First-principles data

formula, case, theory, remark, 0/-1 trap level above the GaAs valence band edge [eV]
interstitial oxygen near the interface of an Al2O3 layer on Ga-terminated GaAs(001), "2.4 Å into the GaAs from interface 2, the lower cation-terminated (001) face of GaAs against Al2O3, bonded to 1 As + 1 Ga at charge 0, bonded to 4 Ga at charge -2", TASK, one site in one model; one charge is only metastable; its depth differs with its charge; the same calculation in HSE06 missed its lab check, 2.93